Relaxed structures from a DFT study of these cases:
- a regular Si-Si bond with added N near the interface of SiO2 on Si(001) (model 2)
- a regular Si-Si bond near the interface of SiO2 on Si(001) (model 2)

They can include metastable forms and reference structures, such as a clean host or a free molecule. Learned potentials proposed many of the starting structures, and made any amorphous part.

A periodic cell (H6NO84Si167, charge -1), relaxed in r2SCAN:
258
Lattice="12.1738 0 0 0 12.1738 0 0.0833 -0.0539 29.9199" pbc="T T T"
H 12.111 8.184 0.048
Si 9.061 6.952 0.202
Si 7.022 10.751 0.541
Si 4.106 5.258 0.664
O 7.845 7.935 0.661
Si 0.932 0.413 0.808
O 8.597 5.574 0.914
H 3.518 1.242 1.108
Si 10.051 3.015 1.086
O 3.872 6.81 1.059
Si 11.156 7.761 1.088
O 2.041 11.429 1.139
Si 4.905 1.766 1.215
Si 0.016 4.103 1.215
Si 10.905 11.648 1.253
Si 7.31 8.846 1.941
O 2.983 9.11 1.881
Si 6.137 0.06 2.213
Si 8.726 4.599 2.229
Si 1.126 2.341 2.292
Si 4.731 3.766 2.365
Si 3.538 7.662 2.416
Si 9.908 1.156 2.471
Si 12.049 6.074 2.459
Si 10.987 9.661 2.463
Si 2.506 10.572 2.456
Si 6.731 4.286 3.534
Si 5.582 8.016 3.516
Si 7.918 0.673 3.635
Si 9.023 9.2 3.62
Si 4.342 11.508 3.621
Si 2.95 3.016 3.678
Si 1.791 6.684 3.7
Si 10.263 5.471 3.816
Si 0.628 10.231 3.827
Si 11.632 1.823 3.866
Si 6.12 6.137 4.902
Si 3.667 1.177 4.981
Si 7.299 2.491 4.992
Si 9.629 7.36 5.043
Si 4.934 9.732 5.03
Si 8.481 11.007 5.019
Si 2.384 4.849 5.051
Si 0.031 12.119 5.122
Si 10.959 3.667 5.154
Si 1.214 8.436 5.166
Si 4.281 5.488 6.318
Si 1.87 0.581 6.412
Si 5.479 1.844 6.358
Si 9.101 3.049 6.43
Si 7.848 6.717 6.409
Si 11.49 7.899 6.431
Si 3.093 9.1 6.406
Si 6.702 10.384 6.423
Si 10.322 11.555 6.406
Si 0.603 4.285 6.482
Si 4.875 3.67 7.732
Si 6.101 0.044 7.763
Si 9.733 1.211 7.769
Si 1.229 2.417 7.774
Si 8.492 4.888 7.774
Si 12.127 6.102 7.817
Si 3.671 7.28 7.758
Si 7.269 8.543 7.777
Si 10.918 9.739 7.779
Si 2.453 10.932 7.756
Si 11.569 1.804 9.135
Si 3.047 3.048 9.118
Si 6.684 4.266 9.144
Si 1.813 6.728 9.126
Si 5.459 7.923 9.147
Si 9.096 9.132 9.136
Si 0.597 10.347 9.108
Si 4.262 11.582 9.089
Si 7.934 0.627 9.15
Si 10.309 5.48 9.166
Si 3.651 1.198 10.475
Si 7.331 2.448 10.525
Si 10.935 3.631 10.493
Si 2.423 4.886 10.461
Si 6.103 6.108 10.507
Si 9.709 7.329 10.51
Si 1.182 8.548 10.506
Si 4.824 9.778 10.464
Si 8.513 10.96 10.503
Si 12.174 12.145 10.509
Si 5.482 1.778 11.826
Si 0.595 4.269 11.815
Si 4.253 5.49 11.815
Si 3.004 9.195 11.846
Si 6.641 10.387 11.805
Si 1.849 0.549 11.872
Si 9.147 3.079 11.933
Si 7.908 6.755 11.898
Si 11.518 7.945 11.879
Si 10.356 11.51 11.884
Si 1.256 2.43 13.126
Si 4.908 3.63 13.115
Si 3.632 7.348 13.122
Si 9.719 1.161 13.213
Si 12.101 6.082 13.172
Si 7.275 8.641 13.18
Si 6.019 12.136 13.245
Si 8.563 4.973 13.301
Si 10.902 9.711 13.345
Si 2.398 10.921 13.366
Si 11.633 1.745 14.448
Si 1.786 6.732 14.405
Si 3.12 2.988 14.455
Si 6.686 4.265 14.508
Si 5.444 7.966 14.467
Si 7.857 0.555 14.571
Si 10.412 5.484 14.738
Si 9.009 9.191 14.666
Si 4.267 11.475 14.743
Si 0.555 10.282 14.784
Si 2.553 4.912 15.623
Si 7.399 2.465 15.828
Si 11.036 3.516 15.809
Si 6.12 6.149 15.758
Si 12.154 0.09 16.014
Si 3.685 1.254 15.954
N 10.312 6.587 16.114
Si 1.158 8.318 16.054
Si 4.865 9.548 16.126
Si 8.448 11.021 16.098
O 7.577 6.548 16.418
Si 8.876 7.609 16.481
Si 0.74 4.308 16.941
Si 4.111 5.989 17.035
Si 11.639 7.01 17.137
Si 10.08 0.27 17.196
Si 5.59 1.976 17.184
Si 9.354 2.584 17.166
Si 1.835 0.776 17.343
Si 3.213 8.219 17.298
Si 6.776 9.922 17.528
O 0.294 5.716 17.676
O 5.369 3.351 18.033
H 2.247 11.767 18.144
O 6.021 0.864 18.283
Si 1.549 2.838 18.519
O 11.069 7.592 18.534
O 9.141 3.317 18.646
Si 4.279 4.35 18.69
O 3.037 8.528 18.913
O 10.297 10.064 18.863
Si 6.022 11.579 18.972
O 2.972 3.452 19.057
Si 10.591 11.593 19.294
Si 7.159 8.453 19.423
O 6.314 7.037 19.461
Si 10.252 8.584 19.486
O 4.54 11.342 19.607
O 0.538 2.863 19.793
O 8.728 8.142 19.79
O 12.137 11.775 19.807
O 4.876 4.897 20.091
Si 8.945 3.117 20.24
O 7.069 11.62 20.222
O 7.987 1.853 20.516
Si 2.997 8.307 20.515
Si 5.423 6.319 20.622
H 6.624 9.181 20.602
O 9.669 11.984 20.58
O 2.377 0.023 20.827
O 10.366 2.795 20.936
O 11.105 8.695 20.86
Si 8.181 0.317 20.985
O 8.285 4.402 20.983
O 4.143 7.254 20.992
O 1.516 7.846 20.974
Si 3.694 11.249 20.971
Si 11.948 2.717 21.196
O 3.271 9.72 21.241
Si 0.794 12.108 21.164
Si 0.061 7.898 21.681
O 0.23 1.298 21.823
O 11.704 6.376 21.786
O 6.35 5.943 21.91
O 0.646 10.942 22.249
O 4.607 11.707 22.222
O 0.139 3.855 22.268
Si 7.367 4.734 22.286
H 8.025 0.183 22.436
O 6.595 3.37 22.734
Si 12.013 5.287 22.923
O 0.11 8.609 23.153
Si 12.22 10.185 23.524
O 8.254 5.181 23.575
O 1.153 5.785 23.704
Si 4.608 -0.004 23.761
O 4.96 1.565 23.769
O 10.713 10.735 23.77
O 10.823 5.285 24.005
Si 6.121 2.623 24.088
O 3.142 11.893 24.392
Si 9.437 4.769 24.604
O 5.709 11.396 24.643
O 9.57 3.155 24.728
O 7.341 1.834 24.826
O 0.962 10.477 24.839
O 8.209 10.634 24.764
O 5.608 6.352 24.945
O 6.325 8.877 24.95
O 3.241 5.204 24.999
Si 9.733 11.083 25.008
O 5.507 3.74 25.074
O 9.678 0.523 25.23
Si 1.657 5.4 25.172
Si 6.733 10.387 25.349
Si 8.845 1.9 25.435
Si 4.75 5.089 25.484
Si 2.38 10.963 25.463
O 0.979 3.976 25.602
Si 6.048 7.596 25.874
O 3.306 9.695 25.865
O 9.206 5.444 26.064
O 1.292 6.618 26.185
O 10.309 10.164 26.207
O 2.917 2.451 26.554
O 7.381 7.236 26.715
O 0.455 1.557 26.809
Si 1.383 2.911 26.762
O 4.857 7.905 26.925
O 2.141 11.745 26.857
O 8.772 2.225 27.015
O 6.684 10.531 26.982
O 4.733 5.155 27.102
H 3.633 2.657 27.166
Si 8.282 6.015 27.265
Si 3.73 8.996 27.272
O 12.021 8.501 27.484
Si 1.094 7.429 27.576
Si 11.125 9.871 27.558
Si 0.903 0.226 27.656
O 7.307 4.806 27.756
O 11.999 11.21 27.835
O 2.427 8.295 27.922
O 5.428 2.917 28.075
O 1.147 3.694 28.14
Si 5.769 4.509 28.145
O 5.507 0.294 28.256
O 4.415 10.059 28.299
Si 5.835 10.866 28.352
O 9.28 0.153 28.492
Si 8.874 1.721 28.531
O 9.15 6.59 28.512
O 0.913 6.279 28.72
O 10.001 9.787 28.748
Si 5.86 1.674 29.039
O 1.277 0.733 29.152
O 7.454 1.824 29.291
Si 1.306 4.791 29.295
O 9.872 2.655 29.392
O 5.486 5.134 29.599
Si 9.39 11.092 29.579
O 2.878 4.737 29.748

A periodic cell (H6NO84Si167, charge -1), relaxed in r2SCAN:
258
Lattice="12.1738 0 0 0 12.1738 0 0.0833 -0.0539 29.9199" pbc="T T T"
H 12.118 8.172 0.05
Si 9.068 6.942 0.209
Si 7.03 10.742 0.54
Si 4.104 5.238 0.669
O 7.851 7.928 0.656
Si 0.938 0.402 0.816
O 8.604 5.567 0.925
O 3.853 6.79 1.05
H 3.53 1.224 1.112
Si 10.062 3.001 1.093
Si 11.165 7.748 1.091
O 2.047 11.415 1.137
Si 4.915 1.753 1.221
Si 0.025 4.088 1.223
Si 10.912 11.636 1.256
Si 7.318 8.833 1.94
O 2.992 9.095 1.876
Si 6.15 0.046 2.215
Si 8.736 4.584 2.233
Si 1.138 2.327 2.299
Si 4.74 3.751 2.372
Si 3.54 7.643 2.41
Si 9.924 1.142 2.483
Si 12.057 6.061 2.463
Si 10.997 9.648 2.464
Si 2.517 10.557 2.452
Si 6.742 4.264 3.537
Si 5.589 7.988 3.499
Si 7.934 0.652 3.638
Si 9.035 9.178 3.618
Si 4.355 11.487 3.616
Si 2.962 2.996 3.685
Si 1.798 6.671 3.703
Si 10.277 5.45 3.822
Si 0.642 10.214 3.827
Si 11.652 1.802 3.878
Si 6.134 6.12 4.897
Si 3.685 1.154 4.981
Si 7.313 2.469 4.994
Si 9.642 7.34 5.046
Si 4.94 9.699 5.011
Si 8.496 10.982 5.018
Si 2.4 4.836 5.051
Si 0.056 12.095 5.134
Si 10.976 3.646 5.161
Si 1.223 8.422 5.171
Si 4.297 5.479 6.313
Si 1.906 0.546 6.426
Si 5.494 1.819 6.358
Si 9.117 3.022 6.432
Si 7.86 6.694 6.408
Si 11.502 7.881 6.438
Si 3.107 9.081 6.405
Si 6.708 10.338 6.398
Si 10.341 11.528 6.406
Si 0.625 4.266 6.482
Si 6.098 -0.015 7.731
Si 4.894 3.66 7.717
Si 9.736 1.176 7.768
Si 1.264 2.394 7.763
Si 8.508 4.864 7.77
Si 12.15 6.082 7.818
Si 3.693 7.271 7.761
Si 7.287 8.518 7.775
Si 10.934 9.718 7.793
Si 2.498 10.901 7.786
Si 7.92 0.525 9.112
Si 11.595 1.778 9.102
Si 3.08 3.037 9.111
Si 6.697 4.242 9.135
Si 1.836 6.714 9.125
Si 9.106 9.112 9.144
Si 0.624 10.322 9.117
Si 4.32 11.525 9.134
Si 10.327 5.46 9.158
Si 5.479 7.921 9.151
Si 7.271 2.339 10.431
Si 3.687 1.186 10.46
Si 10.943 3.59 10.453
Si 2.44 4.872 10.458
Si 6.13 6.106 10.488
Si 9.732 7.309 10.502
Si 1.234 8.532 10.521
Si 8.491 10.905 10.539
Si 0.031 12.141 10.496
Si 4.964 9.758 10.55
Si 1.881 0.585 11.842
Si 9.103 2.885 11.755
Si 0.584 4.267 11.792
Si 4.285 5.483 11.799
Si 3.078 9.199 11.842
Si 10.367 11.513 11.839
Si 5.487 1.736 11.858
Si 7.952 6.68 11.888
Si 11.544 7.947 11.876
Si 6.8 10.191 12.02
Si 8.467 4.707 13.024
Si 1.238 2.442 13.119
Si 4.87 3.617 13.124
Si 3.716 7.353 13.113
Si 9.707 1.117 13.195
Si 12.069 6.062 13.158
Si 11.078 9.812 13.303
Si 2.511 10.989 13.306
Si 6.082 12.08 13.254
Si 7.667 8.289 13.624
Si 1.803 6.77 14.335
Si 11.6 1.749 14.418
Si 10.209 5.243 14.43
Si 3.053 3.059 14.479
Si 6.678 4.215 14.48
Si 5.537 7.915 14.536
Si 7.874 0.55 14.608
Si 0.707 10.434 14.715
Si 4.309 11.515 14.747
Si 9.439 9.357 14.907
Si 8.806 6.837 15.402
Si 2.452 5.001 15.669
Si 10.948 3.508 15.753
Si 6.139 6.068 15.823
Si 3.641 1.305 15.934
Si 7.36 2.457 15.882
Si 1.278 8.458 15.889
Si 12.154 0.162 16.021
N 9.978 8.026 15.969
Si 4.906 9.568 16.106
Si 8.525 11.087 16.206
O 7.634 6.423 16.543
Si 11.46 7.662 16.827
Si 0.436 4.672 16.858
Si 4.096 6.014 17.039
O 11.758 6.072 17.119
Si 5.503 1.99 17.206
Si 9.327 2.626 17.206
Si 10.114 0.334 17.294
Si 1.729 1.121 17.299
Si 3.244 8.267 17.278
Si 6.788 9.961 17.532
O 5.159 3.29 18.126
O 5.962 0.836 18.25
O 11.336 8.253 18.336
H 2.067 0.131 18.353
Si 1.311 3.232 18.472
O 9.164 3.42 18.665
Si 4.174 4.426 18.722
O 3.002 8.568 18.886
Si 6.015 11.59 19.007
O 2.739 3.751 19.095
O 9.825 10.198 19.228
O 8.88 7.813 19.344
Si 7.328 8.368 19.309
Si 10.257 8.666 19.441
Si 10.462 11.673 19.433
O 6.289 7.107 19.487
O 4.529 11.317 19.618
O 0.324 3 19.742
O 12.034 11.64 19.889
O 4.854 4.949 20.098
Si 8.88 3.236 20.249
O 7.046 11.714 20.262
O 7.856 2.007 20.464
Si 2.949 8.338 20.486
H 7.144 9.173 20.541
Si 5.391 6.372 20.635
O 9.629 0.115 20.688
O 2.328 0.029 20.788
O 1.467 7.854 20.92
O 11.025 8.62 20.855
Si 8.088 0.505 21.018
O 10.251 2.904 21.041
O 8.211 4.525 20.975
O 4.102 7.301 20.975
Si 3.646 11.262 20.963
Si 11.848 2.774 21.192
O 3.2 9.74 21.237
Si 0.752 12.111 21.166
O 0.172 1.335 21.724
Si 12.206 7.887 21.665
O 11.709 6.357 21.789
O 6.29 6.005 21.945
O 4.548 11.727 22.216
O 0.131 3.847 22.297
Si 7.319 4.798 22.309
O 0.671 11.023 22.333
H 7.884 0.413 22.467
O 6.574 3.416 22.753
Si 12.005 5.284 22.944
O 0.104 8.632 23.116
Si 12.223 10.194 23.548
O 8.23 5.223 23.589
O 1.141 5.792 23.721
Si 4.589 0.003 23.76
O 4.954 1.571 23.762
O 10.709 10.727 23.786
O 10.804 5.298 24.009
Si 6.106 2.636 24.096
O 3.133 11.896 24.413
Si 9.417 4.782 24.607
O 5.703 11.39 24.612
O 9.543 3.167 24.716
O 7.324 1.845 24.832
O 8.2 10.631 24.763
O 0.963 10.441 24.874
O 3.232 5.207 25.009
O 5.602 6.347 24.962
O 6.314 8.872 24.952
Si 9.722 11.084 25.017
O 5.487 3.737 25.093
O 9.662 0.528 25.22
Si 1.648 5.399 25.187
Si 6.72 10.386 25.341
Si 8.833 1.907 25.433
Si 4.737 5.091 25.503
Si 2.381 10.954 25.483
O 0.971 3.972 25.605
Si 6.046 7.596 25.886
O 3.32 9.695 25.879
O 9.201 5.445 26.073
O 1.286 6.616 26.199
O 10.298 10.171 26.22
O 2.914 2.455 26.554
O 7.384 7.242 26.72
O 0.453 1.548 26.812
Si 1.377 2.905 26.765
O 4.86 7.902 26.942
O 2.142 11.738 26.874
O 8.781 2.225 27.015
O 6.667 10.537 26.972
O 4.719 5.154 27.12
H 3.623 2.641 27.18
Si 8.277 6.015 27.274
Si 3.733 8.994 27.289
O 12.017 8.496 27.49
Si 1.093 7.426 27.591
Si 11.122 9.867 27.566
Si 0.901 0.222 27.666
O 7.297 4.808 27.754
O 11.998 11.205 27.843
O 2.425 8.296 27.932
O 5.425 2.911 28.078
O 1.137 3.688 28.142
Si 5.764 4.503 28.153
O 5.506 0.291 28.26
O 4.417 10.055 28.317
Si 5.836 10.864 28.357
O 9.281 0.145 28.491
Si 8.88 1.715 28.531
O 9.153 6.58 28.519
O 0.923 6.272 28.732
O 10 9.779 28.756
Si 5.863 1.67 29.043
O 1.276 0.731 29.16
O 7.458 1.822 29.285
Si 1.31 4.778 29.302
O 9.882 2.64 29.398
O 5.49 5.12 29.611
Si 9.392 11.087 29.584
O 2.885 4.706 29.744

A periodic cell (H6NO84Si167, charge +1), relaxed in HSE06:
258
Lattice="12.1738 0 0 0 12.1738 0 0.0833 -0.0539 29.9199" pbc="T T T"
H 12.091 8.169 0.078
Si 9.039 6.939 0.243
Si 7.002 10.734 0.563
Si 4.104 5.264 0.7
O 7.83 7.917 0.72
Si 0.947 0.382 0.785
O 8.599 5.563 0.965
Si 10.046 3.001 1.11
O 3.917 6.812 1.116
Si 11.142 7.745 1.12
H 3.526 1.228 1.199
Si 0.004 4.093 1.242
O 2.055 11.421 1.176
Si 4.915 1.756 1.256
Si 10.913 11.625 1.254
O 2.998 9.106 1.932
Si 7.307 8.846 1.98
Si 6.155 0.051 2.24
Si 1.136 2.324 2.28
Si 8.736 4.585 2.268
Si 4.746 3.763 2.39
Si 9.935 1.134 2.489
Si 12.05 6.066 2.489
Si 3.554 7.66 2.459
Si 10.998 9.653 2.487
Si 2.52 10.57 2.487
Si 6.74 4.279 3.565
Si 5.595 8.019 3.557
Si 9.036 9.2 3.645
Si 4.361 11.507 3.644
Si 7.945 0.662 3.65
Si 2.955 3.007 3.683
Si 1.796 6.679 3.727
Si 10.276 5.461 3.849
Si 11.661 1.809 3.873
Si 0.639 10.225 3.851
Si 6.14 6.136 4.927
Si 3.686 1.179 4.994
Si 7.325 2.481 5.004
Si 8.502 11.004 5.042
Si 2.399 4.839 5.066
Si 9.646 7.361 5.064
Si 4.951 9.737 5.057
Si 0.056 12.114 5.143
Si 10.986 3.654 5.167
Si 1.232 8.436 5.192
Si 4.299 5.489 6.328
Si 1.901 0.576 6.431
Si 5.506 1.84 6.362
Si 9.126 3.043 6.44
Si 7.868 6.718 6.429
Si 3.113 9.108 6.43
Si 6.721 10.383 6.439
Si 10.344 11.553 6.422
Si 0.624 4.277 6.501
Si 11.508 7.899 6.451
Si 4.915 3.671 7.725
Si 6.118 0.04 7.771
Si 9.75 1.207 7.779
Si 1.258 2.409 7.787
Si 8.52 4.888 7.781
Si 12.155 6.102 7.831
Si 3.695 7.286 7.769
Si 7.293 8.548 7.791
Si 10.948 9.743 7.797
Si 2.493 10.939 7.793
Si 11.589 1.791 9.138
Si 3.099 3.042 9.102
Si 6.712 4.274 9.15
Si 1.842 6.734 9.137
Si 9.12 9.144 9.146
Si 0.628 10.352 9.128
Si 4.307 11.592 9.134
Si 7.943 0.624 9.151
Si 10.334 5.481 9.172
Si 5.483 7.933 9.158
Si 2.497 4.88 10.429
Si 3.69 1.226 10.5
Si 7.329 2.44 10.515
Si 10.964 3.622 10.478
Si 6.133 6.125 10.51
Si 9.742 7.34 10.506
Si 1.224 8.559 10.523
Si 4.875 9.777 10.504
Si 8.54 10.97 10.513
Si 12.199 12.146 10.53
Si 0.675 4.231 11.737
Si 4.295 5.505 11.826
Si 1.877 0.576 11.871
Si 5.499 1.839 11.879
Si 9.158 3.034 11.882
Si 7.944 6.771 11.893
Si 11.548 7.953 11.88
Si 3.044 9.207 11.874
Si 6.694 10.413 11.851
Si 10.369 11.519 11.905
Si 0.047 6.045 13.05
Si 1.296 2.452 13.131
Si 3.687 7.356 13.141
Si 9.744 1.174 13.236
Si 4.941 3.705 13.2
Si 8.567 4.918 13.202
Si 7.321 8.642 13.23
Si 6.028 0.001 13.267
Si 10.953 9.723 13.377
Si 2.425 10.961 13.352
Si 1.821 6.738 14.391
Si 11.676 1.757 14.453
Si 3.112 3.063 14.504
Si 10.51 5.319 14.454
Si 5.487 8.006 14.51
Si 7.855 0.628 14.583
Si 6.763 4.345 14.58
Si 9.02 9.359 14.742
Si 4.25 11.553 14.745
Si 0.595 10.352 14.783
Si 2.533 4.98 15.711
N 10.409 6.563 15.679
Si 11.078 3.524 15.807
Si 6.244 6.26 15.85
Si 7.409 2.509 15.877
Si 12.176 0.132 16.036
Si 3.67 1.322 15.978
Si 1.214 8.385 15.997
Si 4.817 9.624 16.09
Si 9.105 7.521 16.186
Si 8.41 11.14 16.167
O 7.712 6.79 16.575
Si 11.598 7.083 16.809
Si 0.663 4.457 17.044
Si 4.171 6.061 17.044
Si 10.094 0.34 17.204
Si 5.572 2.037 17.21
Si 9.372 2.645 17.182
Si 3.232 8.253 17.309
Si 1.813 0.911 17.375
Si 6.663 10.072 17.511
O 12.212 5.884 17.698
O 10.238 7.819 17.663
O 5.378 3.446 17.999
H 2.238 11.951 18.23
O 5.943 0.956 18.355
Si 1.523 2.975 18.595
O 9.19 3.38 18.658
Si 4.304 4.429 18.696
O 10.449 10.101 18.84
O 3.058 8.537 18.916
O 2.985 3.553 19.025
Si 5.971 11.674 19.032
Si 10.143 8.586 19.18
Si 10.62 11.656 19.277
Si 7.054 8.553 19.385
O 6.296 7.106 19.459
O 4.508 11.35 19.641
O 8.652 8.293 19.652
O 12.155 11.925 19.741
O 0.633 2.958 19.94
O 4.899 4.949 20.098
O 11.281 8.082 20.153
O 7.054 11.668 20.236
Si 8.991 3.147 20.255
O 8.061 1.855 20.477
Si 3.013 8.299 20.522
Si 5.453 6.356 20.649
H 6.538 9.295 20.551
O 9.661 11.926 20.552
O 2.372 0.044 20.872
O 10.414 2.833 20.932
O 1.572 7.715 20.941
Si 8.206 0.332 20.986
O 8.297 4.397 21.012
O 4.194 7.307 21.018
Si 3.668 11.249 21.014
Si 0.782 -0.033 21.146
O 3.196 9.725 21.237
Si 11.973 2.736 21.297
Si 12.211 7.691 21.43
O 11.732 6.192 21.733
O 0.215 1.288 21.862
O 6.398 5.965 21.901
O 0.52 10.899 22.097
O 4.616 11.663 22.239
Si 7.362 4.717 22.312
H 8.069 0.208 22.436
O 0.124 3.775 22.463
O 6.554 3.367 22.721
O 11.965 8.594 22.755
Si 11.994 5.252 23.009
Si 12.112 10.101 23.354
O 8.225 5.146 23.611
O 10.661 10.703 23.739
Si 4.589 -0.042 23.784
O 4.95 1.526 23.775
O 1.107 5.821 23.771
O 10.769 5.334 24.035
Si 6.092 2.612 24.086
O 3.105 11.814 24.344
O 0.974 10.247 24.599
Si 9.409 4.769 24.654
O 5.683 11.369 24.674
O 7.338 1.861 24.811
O 9.576 3.161 24.77
O 8.186 10.62 24.787
O 5.454 3.729 25.049
O 3.209 5.208 25.024
O 5.579 6.344 24.959
O 6.313 8.858 24.985
Si 9.712 11.07 25.003
O 9.656 0.513 25.195
Si 1.633 5.412 25.232
Si 8.836 1.893 25.444
Si 6.715 10.368 25.384
Si 2.291 10.852 25.353
Si 4.722 5.081 25.492
O 0.955 3.992 25.66
Si 6.012 7.579 25.905
O 3.235 9.643 25.859
O 9.167 5.447 26.103
O 1.272 6.633 26.231
O 10.322 10.165 26.191
O 2.857 2.373 26.572
O 1.928 11.672 26.689
Si 1.349 2.902 26.803
O 7.33 7.212 26.759
O 0.385 1.577 26.868
O 4.81 7.894 26.935
O 8.759 2.181 27.027
O 6.668 10.525 27.01
H 3.59 2.616 27.144
O 4.72 5.13 27.106
Si 8.241 6.002 27.31
Si 3.685 8.987 27.277
O 11.991 8.51 27.518
Si 0.835 0.202 27.635
Si 1.063 7.438 27.62
Si 11.079 9.867 27.577
O 7.28 4.78 27.784
O 11.912 11.22 27.892
O 2.394 8.302 27.964
O 5.383 2.9 28.104
O 1.188 3.692 28.185
Si 5.741 4.487 28.162
O 5.481 0.28 28.293
O 4.38 10.064 28.279
Si 5.803 10.855 28.369
O 9.247 0.146 28.54
Si 8.848 1.712 28.554
O 9.107 6.577 28.557
O 9.936 9.773 28.744
O 0.881 6.279 28.752
O 1.32 0.647 29.123
Si 5.833 1.662 29.061
O 7.424 1.826 29.298
Si 1.292 4.8 29.331
O 9.841 2.644 29.423
O 5.455 5.121 29.609
Si 9.362 11.074 29.601
O 2.844 4.775 29.832
